DFT results

Q: What does r2SCAN meta-GGA give for triclinic NiSc24Se24S23 in #1?
A: The volume is 21.5 Å³ per atom.

Task: estimate the r2SCAN meta-GGA result for Ti2CrRh in P4/mmm (remark: the magnetic order is undecided).
Answer: largest atomic moment 1.62 μB, magnetisation 0.17 T, size of the spin polarisation at Fermi level 59 % and lead of parallel spins over the best other order 0.0 meV per magnetic atom

Q: What does r2SCAN meta-GGA give for AcVO3 in Pm-3m?
A: The density is 8.71 g/cm³, the energy above competing phases is 7 meV/atom, the cohesive energy is 6.63 eV/atom and the states at Fermi level is 0.21 per eV per atom.

Task: estimate the r2SCAN with independent particles and HSE06's gap, at 589 nm result for monoclinic ZrO2 in P21/c (gap: HSE06, wavelength: 589, thickness: 500).
Answer: refractive index at 589 nm, if that lies below the direct gap 2.16 and birefringence at 589 nm, if that lies below the direct gap 0.087

Q: What does r2SCAN meta-GGA give for rhombohedral LiScS2 in #166?
A: The net magnetic moment is 0.00 μB per atom.

Task: estimate the r2SCAN+rVV10 result for the (110) surface of tetragonal Tl2CdGeTe4 in #121 (remark: may be polar).
Answer: surface energy 0.54 J/m²

Q: What does r2SCAN+rVV10, against HSE06's band edges give for the O_i defect in beta-GaS?
A: The defect's acceptor level, above the valence-band top is 2.35 eV and the defect's deepest level, from the nearer band edge is 0.05 eV.

Q: What does r2SCAN meta-GGA give for the (100) surface of metamunirite (NaVO3) (remark: the crystal distorts in a learned potential)?
A: The semilocal electron affinity is 3.63 eV and the semilocal ionisation energy is 7.00 eV.

Q: What does r2SCAN meta-GGA give for tetragonal AgMg2AlS4 in #121?
A: The volume is 22.0 Å³ per atom.

Task: estimate the r2SCAN meta-GGA result for orthorhombic Sr5Ga6O14 in #36.
Answer: shear modulus 25 GPa and Young's modulus 68 GPa

Q: What does r2SCAN meta-GGA give for orthorhombic Hf6Fe5Ir in #65?
A: The bulk modulus is 168 GPa.

Q: What does r2SCAN meta-GGA give for SrNi2Cd in Pmma?
A: The formation energy is -0.11 eV per atom.